DFT results

With Boltzmann equation in PET-MAD, on a structure that the potential relaxed and DFT didn't, with Sn's mass set to 47.9, we obtain for Sc2SnO5 [Cmcm] (temperature: 300, mass of: Sn, mass: 47.9) a wave-like tunneling fraction of κL at 300 K from the Boltzmann transport equation with a machine learning potential and one element's atomic mass altered of 3.83 %, a proportion of heat-carrying phonon scattering due to 4-phonon interactions at 300 K (Peierls-Boltzmann equation, machine-learning force field, one element assigned a different mass) of 6.5 %, a phonon mean free path at 50% cumulative lattice thermal conductivity at 300 K (BTE, machine-learning potential, one element's mass changed) of 77.4 nm, a κL along a at 300 K (MLIP + BTE, one element's mass changed) of 17.85 W m-1 K-1, a κL along b at 300 K (BTE, MLIP, one element's mass modified) of 12.84 W m-1 K-1 and a c-axis lattice thermal conductivity κl at T = 300 K from Boltzmann transport with a machine-learning force field (MLFF) and a modified mass for one atomic species of 16.98 W m-1 K-1. With r2SCAN, we obtain for Mn7Fe [Im-3m] a modulus of elasticity in shear of 59 GPa and an E of 147 GPa. With r2SCAN, we obtain for ScO2 [C2/m] (remark: without LO-TO splitting) a maximum zone-center phonon frequency (no LO-TO splitting) of 963 cm-1. Calculations on Na2ZnO2 [P21/c] with r2SCAN yield a computed bandgap energy of 2.09 eV. With r2SCAN+rVV10, we obtain for the (100) surface of Sc2GeTe4 [C2/m] a specific surface energy of 0.29 J m-2. Calculations on the SrGaSn(0001) surface [P63/mmc] with r2SCAN yield a specific surface energy of 0.80 J m-2. Calculations on Ba5GeBr4 [I4/m] with r2SCAN yield a formation energy from the elements of -1.73 eV atom⁻¹. Calculations on Y5V2O12 [P-1] with r2SCAN+U yield a mean atomic volume of 12.7 Å³/atom. With r2SCAN, we obtain for KRh6B4 [P6/mmm] a formation energy from the elements of -0.19 eV atom⁻¹. Calculations on KInTe2 [I4/mcm] (gap: G0W0) with r2SCAN+rVV10 with the gap of G0W0@r2SCAN, with independent particles yield a max. principal optical refractive index extrapolated to zero photon energy of 2.73 and a WDD single-effective-oscillator energy Eo of 4.9 eV. With HSE06, we obtain for Zn3Mn9O16 [P-4m2] a computed minimum direct band gap of 2.78 eV. Calculations on the Ca2Ni7P4(010) surface [Pmn21] (spin polarization neglected) with r2SCAN yield a specific surface energy of 1.41 J m-2.